Computed values

According to r2SCAN's bands fitted to HSE06's (with spin-orbit coupling), CuCdAuSiTe4 (Pc) has an E_CBM − E_VBM of the bands used (HSE06+SOC) of 1.01 eV.
According to r2SCAN's bands fitted to HSE06's (with spin-orbit coupling), NaInSb2 (P2_1) has an E_CBM − E_VBM of the bands used (HSE06+SOC) of 0.75 eV.
According to r2SCAN's bands fitted to HSE06's (with spin-orbit coupling), PbSnS2 (P2_1/m) (temperature: 600, bands: hse06, carriers: electrons, doping: 19) has an E_CBM − E_VBM of the bands used (HSE06+SOC) of 1.08 eV.
At the r2SCAN's bands fitted to HSE06's (with spin-orbit coupling) level, LiCu2TaTe4 (P-42m) (temperature: 600, bands: hse06, carriers: holes, doping: 19) shows an E_CBM − E_VBM of the bands used (HSE06+SOC) of 1.57 eV.
According to r2SCAN's bands fitted to HSE06's (with spin-orbit coupling), WO3 (Pbcm) has an E_CBM − E_VBM of the bands used (HSE06+SOC) of 2.60 eV.
According to r2SCAN's bands fitted to HSE06's (with spin-orbit coupling), Cu2HgSiTe4 (I-42m) (temperature: 600, bands: hse06, carriers: holes, doping: 19) has an E_CBM − E_VBM of the bands used (HSE06+SOC) of 0.76 eV.
According to r2SCAN's bands fitted to HSE06's (with spin-orbit coupling), NaAlSn5 (P1) (temperature: 900, bands: hse06, carriers: electrons, doping: 19) has an E_CBM − E_VBM of the bands used (HSE06+SOC) of 0.76 eV.
According to r2SCAN's bands fitted to HSE06's (with spin-orbit coupling), Ag4WO5 (I-4) (temperature: 600, bands: hse06, carriers: holes, doping: 19) has an E_CBM − E_VBM of the bands used (HSE06+SOC) of 1.76 eV.
At the r2SCAN's bands fitted to HSE06's (with spin-orbit coupling) level, KTlBi2Te4 (R-3m) (temperature: 600, bands: hse06, carriers: holes, doping: 19) shows an E_CBM − E_VBM of the bands used (HSE06+SOC) of 0.21 eV.
According to r2SCAN's bands fitted to HSE06's (with spin-orbit coupling), LaIr4Sn3Sb9 (R3) (temperature: 300, bands: hse06, carriers: electrons, doping: 19) has an E_CBM − E_VBM of the bands used (HSE06+SOC) of 0.51 eV.
At the r2SCAN's bands fitted to HSE06's (with spin-orbit coupling) level, BaGe2P2 (P4_2mc) (temperature: 300, bands: hse06, carriers: holes, doping: 19) shows an E_CBM − E_VBM of the bands used (HSE06+SOC) of 1.24 eV.
At the r2SCAN's bands fitted to HSE06's (with spin-orbit coupling) level, ordered Ba0.2Ca0.8Se (R-3m) (temperature: 300, bands: hse06, carriers: holes, doping: 19) shows an E_CBM − E_VBM of the bands used (HSE06+SOC) of 2.53 eV.
At the r2SCAN's bands fitted to HSE06's (with spin-orbit coupling) level, InSiTe3 (R-3) (temperature: 600, bands: hse06, carriers: electrons, doping: 19) shows an E_CBM − E_VBM of the bands used (HSE06+SOC) of 1.10 eV.
At the r2SCAN's bands fitted to HSE06's (with spin-orbit coupling) level, BePo (P6_3mc) (temperature: 300, bands: hse06, carriers: holes, doping: 19) shows an E_CBM − E_VBM of the bands used (HSE06+SOC) of 1.52 eV.
According to r2SCAN's bands fitted to HSE06's (with spin-orbit coupling), Ga2Te5 (Pnnm) has an E_CBM − E_VBM of the bands used (HSE06+SOC) of 1.35 eV.
At the r2SCAN's bands fitted to HSE06's (with spin-orbit coupling) level, ZnSb2O4 (P42/mbc) (temperature: 900, bands: hse06, carriers: electrons, doping: 19) shows an E_CBM − E_VBM of the bands used (HSE06+SOC) of 3.61 eV.
At the r2SCAN's bands fitted to HSE06's (with spin-orbit coupling) level, La3AlTe6 (Cmc2_1) (temperature: 900, bands: hse06, carriers: holes, doping: 19) shows an E_CBM − E_VBM of the bands used (HSE06+SOC) of 1.63 eV.
According to r2SCAN's bands fitted to HSE06's (with spin-orbit coupling), ordered InAs0.25P0.75 (P-43m) has an E_CBM − E_VBM of the bands used (HSE06+SOC) of 1.10 eV.
At the r2SCAN's bands fitted to HSE06's (with spin-orbit coupling) level, K2Hg3NiO6 (R-3) (temperature: 600, bands: hse06, carriers: electrons, doping: 19) shows an E_CBM − E_VBM of the bands used (HSE06+SOC) of 2.75 eV.
According to r2SCAN's bands fitted to HSE06's (with spin-orbit coupling), PtSiS (P2_13) (temperature: 900, bands: hse06, carriers: holes, doping: 19) has an E_CBM − E_VBM of the bands used (HSE06+SOC) of 1.97 eV.
According to r2SCAN's bands fitted to HSE06's (with spin-orbit coupling), Se8S (P1) (temperature: 600, bands: hse06, carriers: holes, doping: 19) has an E_CBM − E_VBM of the bands used (HSE06+SOC) of 2.00 eV.
According to r2SCAN's bands fitted to HSE06's (with spin-orbit coupling), Pb7Bi4Te13 (P-1) (temperature: 600, bands: hse06, carriers: electrons, doping: 19) has an E_CBM − E_VBM of the bands used (HSE06+SOC) of 0.32 eV.
At the r2SCAN's bands fitted to HSE06's (with spin-orbit coupling) level, ordered In0.4Al0.6Sb (C2) (temperature: 300, bands: hse06, carriers: electrons, doping: 19) shows an E_CBM − E_VBM of the bands used (HSE06+SOC) of 1.30 eV.
At the r2SCAN's bands fitted to HSE06's (with spin-orbit coupling) level, In18O19 (Imm2) (temperature: 900, bands: hse06, carriers: electrons, doping: 19) shows an E_CBM − E_VBM of the bands used (HSE06+SOC) of 1.84 eV.